clean Au(111), surface Au atom (bonded to 9 Au, and to Cl of the adsorbate; level with the adsorbate-free surface's top heavy atom; one of 3 alike) beside the adsorbed product of the step TiCl4 → TiCl3* + Cl*, 0.86 nm⁻² coverage / r2SCAN ΔSCF on r2SCAN+rVV10 geometries (remark: its lab check passed, but had no case like this; the real surface's full reconstruction is left out; the product may have lower forms) / Au 4f7/2 core-level binding energy (CLBE, Fermi-level reference, aligned to one measured peak): 83.52 eV / ΔEB(Au 4f7/2) relative to the substrate line: -0.42 eV / initial-state contribution to the substrate-referenced gold 4f7/2 binding-energy shift: -0.41 eV / Au 4f7/2 final-state shift vs. the substrate line: -0.01 eV